Calculated properties

Crystal & Space group & Theory & Result \\
\hline
Sr$_{3}$Pd$_{7}$Al$_{2}$ intermetallic & R$\bar{3}$m & DFT (r2SCAN) & average Sr Bader charge 1.34 e; average Pd Bader charge -1.08 e; average Al Bader charge 1.75 e \\
BiF$_{7}$Kr & P2$_{1}$/c & r²SCAN+rVV10 & average Bi Bader charge 3.00 e; average Kr Bader charge 1.05 e; average F Bader charge -0.58 e \\
Pd$_{5}$Ga$_{2}$Sn intermetallic & I4/mcm & DFT (r2SCAN) & average Pd Bader charge -0.38 e; average Ga Bader charge 0.60 e; average Sn Bader charge 0.70 e \\
potassium lithium indium bromide KLiIn$_{2}$Br$_{8}$ & I$\bar{4}$m2 & r²SCAN+rVV10 & average K Bader charge 0.85 e; average Li Bader charge 0.95 e; average In Bader charge 1.47 e; average Br Bader charge -0.59 e \\
aluminum telluride AlTe$_{2}$ & C2/m & r²SCAN+rVV10 & average Al Bader charge 1.92 e; average Te Bader charge -0.96 e \\
lanthanum arsenate (LaAsO$_{4}$) & I4$_{1}$/amd & DFT (r2SCAN) & average La Bader charge 2.29 e; average As Bader charge 2.83 e; average O Bader charge -1.28 e \\
CaO$_{20}$P$_{4}$V$_{4}$ & P$\bar{1}$ & r²SCAN+U & average Ca Bader charge 1.65 e; average V Bader charge 2.37 e; average P Bader charge 3.90 e; average O Bader charge -1.34 e \\
CaScZr2N4 & Imma & DFT (r2SCAN) & average Ca Bader charge 1.38 e; average Sc Bader charge 1.82 e; average Zr Bader charge 2.20 e; average N Bader charge -1.90 e \\
rubidium yttrium hafnium sulfide Rb$_{3}$Y$_{2}$HfS$_{6}$ & C2/m & r²SCAN+rVV10 & average Rb Bader charge 0.78 e; average Y Bader charge 1.96 e; average Hf Bader charge 2.18 e; average S Bader charge -1.41 e \\
Nb$_{3}$Au intermetallic & Pm$\bar{3}$n & DFT (r2SCAN) & average Nb Bader charge 0.59 e; average Au Bader charge -1.77 e \\
W2GaSi3 & P4mm & DFT (r2SCAN) & average W Bader charge 0.14 e; average Ga Bader charge 0.11 e; average Si Bader charge -0.13 e \\
tantalum indium boride Ta$_{3}$InB$_{2}$ & P6$_{3}$/mmc & DFT (r2SCAN) & average Ta Bader charge 1.34 e; average In Bader charge -0.54 e; average B Bader charge -1.74 e \\
strontium copper sulfide SrCu$_{2}$S$_{2}$ & I4$_{1}$/amd & DFT (r2SCAN) & average Sr Bader charge 1.55 e; average Cu Bader charge 0.37 e; average S Bader charge -1.14 e \\
C$_{3}$NTi$_{4}$ & Pm$\bar{3}$m & DFT (r2SCAN) & average Ti Bader charge 1.82 e; average C Bader charge -1.84 e; average N Bader charge -1.75 e \\
BaLa$_{3}$Ru intermetallic & Pmmm & DFT (r2SCAN) & average Ba Bader charge 0.57 e; average La Bader charge 0.49 e; average Ru Bader charge -2.04 e \\
BaPdAu$_{11}$ intermetallic & C2/m & DFT (r2SCAN) & average Ba Bader charge 1.42 e; average Pd Bader charge 0.00 e; average Au Bader charge -0.13 e \\